DFT results

| Compound | Functional | Result |
|---|---|---|
| a single Ti adatom on diamond(111), with one H on each top C atom | r2SCAN+rVV10 | shortest adatom–H bond length at the global-minimum site 2.41 Å; elevation above the unadsorbed surface's outermost atom at the energetically lowest site 2.24 Å; Bader charge at the most stable site 0.10 e; Hirshfeld spin moment (absolute value) of the adsorbed atom at its global-minimum adsorption site 3.69 μ_B |
| a single Bi adatom on Si(100)-(2×1), with one H on each dimer atom | r2SCAN+rVV10 | dTS(ad–H), shortest, lowest-barrier hop 2.01 Å; adatom z coordinate at the saddle point of the easiest hop, with the clean surface's topmost atom at z = 0 0.56 Å; Bader charge at the saddle point of the lowest-barrier hop 0.15 e; absolute value of the Hirshfeld-projected spin moment on the adatom, easiest-hop TS 0.20 μ_B |